DFT results

[SCAN] ordered Sc0.5In0.5N (Pm) (remark: doubtful: it includes the strain energy of another functional's geometry): ΔH_f = -1.02 eV per atom